First-principles data

When cubic Sr₃Ir₄Si₄ (I4̄3m, cubic) is calculated with DFT (r2SCAN), the permittivity at 633 nm (ε1) is 2.2 and the permittivity at 633 nm (ε2) is 10. We ran r²SCAN+rVV10 on orthorhombic Na₃AlBi₂ (Ibam, orthorhombic) and found that its electron mass (along a) is 0.41 m_e, its electron mass (along b) is 0.52 m_e and its electron mass (along c) is 0.76 m_e. We ran r²SCAN+rVV10 on triclinic C₂₀H₁₀Cl₂N₂O₂ (dichloroquinacridone) (P1̄, triclinic) and found that its electron density of states mass is 2.7 m_e, its effective density of conduction states at 300 K is 1.1e+20 per cm³, its distance to the next conduction band is 0.97 eV, its hole mass is 7.9 m_e, its hole density of states mass is 7.8 m_e and its effective density of valence states at 300 K is 5.4e+20 per cm³. We ran DFT (r2SCAN) on orthorhombic Pr₂Cu₂O₅ (Pbam, orthorhombic) and found that its net moment without 4f moments is 0.00 μB per formula unit. We ran r²SCAN+rVV10 on Cs2CeCu2Se4 (C2/m) and found that its electrons per atom (filled shells, Cs 5p) is 6.0, its band centre from the valence band top (filled shells, Cs 5p) is -9.12 eV, its electrons per atom (filled shells, Ce 5d) is 2.2, its electrons per atom (filled shells, Ce 4f) is 1.1, its band centre from the valence band top (filled shells, Ce 4f) is -1.10 eV and its electrons per atom (filled shells, Cu 3d) is 9.7. We ran GW (G₀W₀@r²SCAN) on monoclinic MnCl₂·2H₂O (C2/m, monoclinic) and found that its calculated band gap is 6.4 eV. When monoclinic La₄NiSb (P2₁/m, monoclinic) is calculated with DFT (r2SCAN), the plasma frequency is 1.24 eV, the rms Fermi velocity is 1.55 ×10⁵ m/s, the resistivity times mean free path is 53.4 ×10⁻¹⁶ Ω m², the lowest plasma frequency is 0.85 eV, the highest plasma frequency is 1.45 eV and the resistivity times mean free path along best axis is 41.3 ×10⁻¹⁶ Ω m². When rhombohedral TlSO₃Cl (R3̄m, rhombohedral) is calculated with DFT (r2SCAN), the hole mass (in the ab plane) is 5.1 m_e. We ran DFT (r2SCAN) on tetragonal SrRhIrSi₂ (I4̄m2, tetragonal) and found that its bulk modulus is 103 GPa. When rhombohedral BaPd₂PtGa₄ (R3̄m, rhombohedral) is calculated with DFT (r2SCAN), the wavelength (dip in reflectance) is 420 nm and the reflectance (dip in reflectance) is 33 %. We ran hybrid DFT (HSE06) on tetragonal Sr₂Sc₂Sn₂O (I4/mmm, tetragonal) and found that its calculated band gap with spin-orbit coupling is 0.00 eV. When tetragonal Ta₃Fe (P4/mmm, tetragonal) is calculated with DFT (r2SCAN), the reflectance (450 nm) is 52 %, the reflectance (550 nm) is 55 %, the reflectance (633 nm) is 60 % and the reflectance (650 nm) is 61 %. We ran r²SCAN+U on cubic Na₆VF₈ (Fm3̄m, cubic) and found that its electrons per atom (filled shells, V 3d) is 3.5, its band centre from the valence band top (filled shells, V 3d) is -0.85 eV, its electrons per atom (filled shells, F 2p) is 5.8 and its band centre from the valence band top (filled shells, F 2p) is -5.87 eV. We ran hybrid DFT (HSE06) on monoclinic NaCu₂F₈ (C2/m, monoclinic) and found that its sizes of the largest moments within atomic spheres (Cu) is 0.27 μB and its sizes of the largest moments within atomic spheres (F) is 0.19 μB. When orthorhombic La₄CuN₂ (Cmcm, orthorhombic) is calculated with DFT (r2SCAN), the magnetisation is 0.068 T and the spin polarisation at Fermi level is 18 %. We ran r²SCAN+rVV10 on monoclinic Rb₂TlInCl₆ (P2₁/c, monoclinic) and found that its band centre from the valence band top (filled shells, In 5s) is -6.55 eV, its electrons per atom (filled shells, In 5p) is 1.4, its electrons per atom (filled shells, Cl 3p) is 5.5 and its band centre from the valence band top (filled shells, Cl 3p) is -1.79 eV.